Computed values

Compound & Space group & Case & Functional & Result \\
\hline
yttrium orthoscandate & P63/mmc & (0001) in-plane biaxial strain of -1.5% & LAK & average volume per atom 13.7 Å3/atom \\
V3As2O8 & P-1 & - & r2SCAN & max. atomic spin moment ms 2.570 μB \\
HfSTe & - & sheet & PBEsol & unit-cell parameter a 3.734 angstrom; average nearest-neighbor distance 2.639 angstrom; thickness excluding van der Waals radii 3.209 angstrom; shortest S–neighbor distance in the first coordination shell 2.520 angstrom; longest S–neighbour distance in the first coordination sphere 2.520 angstrom \\
HfZr4CN4 & R3m & (0001) in-plane biaxial strain of -3% & optB86b-vdW & electronic density of states near the Fermi level (within about 0.2 eV) 0.299 states/eV per atom \\